DFT results

As3Co4SbTi4 (No. 215), Nb substitutional on Ti (site 1 of 2), sublattice concentration 1/8
functional: optB86b-vdW
remark: doubtful: it includes the strain energy of another functional's geometry
substitution energy: 1.41 eV

zirconium carbosulfide MAX phase (No. 194), N substitutional on C, sublattice concentration 1/8
functional: r²SCAN
substitution energy: -1.20 eV